F adatom on clean wz-ZnO(10-10), single-adatom limit by transition-state theory on HSE06//r²SCAN+rVV10 with r²SCAN+rVV10's prefactor (remark: the same calculation in r2SCAN+rVV10 missed its lab check on barriers; the program warned about an electronic state) → single-path hopping rate in the most favourable direction at 25 °C 2e+06 s⁻¹, single-path hopping rate in the most favourable direction at 100 °C 4.3e+07 s⁻¹, single-path hopping rate in the most favourable direction at 250 °C 1.4e+09 s⁻¹, single-path hopping rate in the most favourable direction at 400 °C 9.9e+09 s⁻¹